Simulation summary

According to MACE-MPA-0 (machine-learned potential), orthorhombic Pt<sub>5</sub>Zn<sub>3</sub> (Cmmm) has a ΔH<sub>f</sub> of -0.46 eV per atom.

At the HSE06 level, a tin substitutional on gallium (Sn<sub>Ga</sub>) in rhombohedral CoGaB<sub>2</sub>O<sub>6</sub> (R-3) (1 in 4) shows a computed gap between the highest occupied and lowest unoccupied levels of 0.417 eV.

At the r2SCAN+SOC level, monoclinic CaAg<sub>2</sub>Cu<sub>9</sub> (C2/m) shows a density of states within about 0.4 eV of the Fermi energy of 0.315 states/eV per atom.

According to HSE06, a beryllium substitutional on aluminum (Be<sub>Al</sub>) (next to 4 As) in orthorhombic Al<sub>3</sub>As<sub>2</sub>Sb (Pmn2<sub>1</sub>) (1 in 12) (remark: doubtful) has a substitution energy E<sub>sub</sub> of 1.53 eV.

At the PET-MAD-S 1.6 (machine-learned potential) level, monoclinic Ca<sub>2</sub>C<sub>2</sub>At (C2/c) shows a G<sub>Hill</sub> of 21.03 GPa, a Young's modulus E in the Hill approximation of 52.32 GPa, a VRH Poisson's ratio of 0.244, a polycrystalline longitudinal sound velocity of 3.735 km s⁻¹, a v<sub>t</sub> (polycrystal) of 2.173 km s⁻¹ and a Debye temperature from elastic wave velocities of 250.8 K.

According to HSE06, tetragonal Ti<sub>2</sub>TaGe (P4/mmm) has a density of states within about 0.2 eV of the Fermi energy of 0.531 states/eV per atom and an average electron speed at the Fermi level of 3.879 10⁵ m/s.

At the r2SCAN+D3(BJ) level, a sheet of SbSeCl (P3m1) (3 layers) (remark: doubtful) shows a valence band maximum below the vacuum level of 4.40 eV.

At the r2SCAN+rVV10 level, the (010) surface of Sc3NiCu2 (Cmmm) (13.4 Å film) shows a specific surface energy of 1.58 J/m2.

At the PBEsol level, hexagonal SrNiCuSi (P-6m2) shows a density of states within about 0.2 eV of the Fermi energy of 0.462 states/eV per atom, a G<sub>Hill</sub> of 39.34 GPa, a Young's modulus E in the Hill approximation of 101.1 GPa, an elastic stiffness c11 of 197.0 GPa, an elastic stiffness c12 of 62.98 GPa and an elastic stiffness c13 of 24.63 GPa.

According to LDA, monoclinic ZrTi<sub>4</sub>Mn(1 1 0) (C2/m) (7.8 Å film) (remark: doubtful: the cells may differ in a second way, such as a distortion that only some of them made, so their differences needn't come from the stated change) has a density of states within about 0.2 eV of the Fermi energy of 1.490 states/eV per atom.

According to rVV10, a freestanding sheet of monoclinic gallium sesquiselenide (Ga<sub>2</sub>Se<sub>3</sub>) (C2/m) (2 layers) has an electron affinity (EA) of 4.45 eV.

At the PBEsol level, neutral tantalum on the hafnium site (Ta<sub>Hf</sub>) (site 1 of 2) in triclinic Hf<sub>2</sub>Ta<sub>3</sub>Mo<sub>3</sub>C<sub>8</sub> (P1) (32-atom cell) (remark: doubtful: the cells may differ in a second way, such as a distortion that only some of them made, so their differences needn't come from the stated change) shows a density of states within about 0.4 eV of the Fermi energy of 0.306 states/eV per atom.

According to r2SCAN+rVV10, rhombohedral Mo<sub>3</sub>N<sub>2</sub>(10-11) (R-3m) (4.9 Å film) has a specific surface energy of 2.81 J/m2.

At the r2SCAN level, the (100) surface of Cd4SnSe5 (I4/mmm) (8.1 Å film) shows a valence band maximum below the vacuum level of 5.42 eV.

According to r2SCAN, fluorite-type PtSn<sub>2</sub>(1 1 0) (Fm-3m) (4.6 Å film) has an avg. NN distance r<sub>NN</sub> of 2.695 angstrom, a film thickness (nucleus to nucleus) of 2.435 angstrom and a smallest interatomic separation of 2.695 angstrom.

According to v2-sregTM, a vanadium substitutional on titanium in delta′-dititanium nitride (I4<sub>1</sub>/amd) (12.5% V) has a density of states within about 0.4 eV of the Fermi energy of 0.531 states/eV per atom.

According to r2SCAN, monoclinic Al<sub>5</sub>P<sub>2</sub>As<sub>2</sub>Sb(0 1 0) (Cm) (6.0 Å film) has an electron affinity (EA) of 4.99 eV.

At the WC level, a neutral mercury vacancy defect (v<sub>Hg</sub>) in monoclinic MgCd<sub>2</sub>HgS<sub>4</sub> (Pm) (32-atom cell) (remark: doubtful: the moment doesn't fit the electron count, so bands are partly filled on this k-mesh) shows a net magnetic moment of the simulation cell (spin only) of 1.846 μB and a highest spin moment of any atom of 0.306 μB.

According to HSE06, the (010) surface of RbCo3O6 (C2/m) (12.6 Å film) has a magnetic moment per atom of 0.33 μB/atom.

According to PBEsol, a (10-11) film of RhPt (about 9 Å thick ({533} on the underlying cubic axes), with Ni for the outermost Pt) has an avg. NN distance r<sub>NN</sub> of 2.600 angstrom, an out-of-plane distance between the outermost atoms of 8.178 angstrom and a substituent–host nearest-neighbor distance in the film of 2.475 angstrom.

At the PBEsol level, WCrO4 (Cmmm) (remark: not the ground state) shows an average volume per atom of 10.4 Å³ per atom.

According to HSE06, tetragonal CaCoF<sub>4</sub>(0 0 1) (I4<sub>1</sub>/a) (8.2 Å film) has an electron affinity (EA) of 2.19 eV.

According to PBEsol, a neutral oxygen vacancy defect (v<sub>O</sub>) (site 2 of 4) in triclinic Mn<sub>2</sub>CuAs<sub>2</sub>O<sub>8</sub> (P-1) (26-atom cell, from the pure elements) has an E<sub>form</sub> of 2.29 eV.

At the PBEsol level, the (110) surface of CaMgLaAg (P4mm) (5.3 Å film) shows a specific surface energy of 0.77 J/m2.

According to HSE06, hexagonal HfPtAl (P-62m) has a density of states within about 0.2 eV of the Fermi energy of 0.295 states/eV per atom.

At the r2SCAN+SOC level, neutral palladium on the indium site (Pd<sub>In</sub>) in triclinic Mg<sub>5</sub>Pd<sub>4</sub>In<sub>4</sub> (P-1) (26-atom cell, from the pure elements) (remark: doubtful: it includes the strain energy of another functional's geometry) shows an E<sub>form</sub> of -0.12 eV.

At the PET-OMAD-S (machine-learned potential) level, a neutral Ga interstitial in InGa3Al3Sb7 (Imm2) (28-atom cell, from the pure elements) shows an E<sub>form</sub> of 1.04 eV.

According to PBEsol, neutral antimony on the copper site (Sb<sub>Cu</sub>) in monoclinic Ni<sub>8</sub>CuSn<sub>2</sub>Sb (Cm) (48-atom cell, from the pure elements) has an E<sub>form</sub> of 1.29 eV.

At the HSE06 level, a tin substitutional on antimony (Sn<sub>Sb</sub>) in rhombohedral CaZnSbH (R3m) (25% Sn) shows a computed gap between the highest occupied and lowest unoccupied levels of 0.000 eV.

According to SCAN+rVV10, MgScGa (P63/mmc) has a density of states within about 0.2 eV of the Fermi energy of 0.227 states/eV per atom.

According to r2SCAN+D3(BJ)-ATM, a boron substitutional on phosphorus (B<sub>P</sub>) (next to 3 Mo and 3 W) in trigonal TaW<sub>2</sub>MoP<sub>4</sub> (P3m1) (1 in 16) has a density of states within about 0.4 eV of the Fermi energy of 0.383 states/eV per atom.

When undoped MgTiO3 (R-3) is measured, the band gap is 3.7 eV (298 K). At the r2SCAN level, a palladium substitutional on magnesium (Pd<sub>Mg</sub>) in ilmenite magnesium titanium trioxide (1 in 8) shows a computed maximum gap around the Fermi energy of 1.475 eV and a computed gap between the highest occupied and lowest unoccupied levels of 1.475 eV.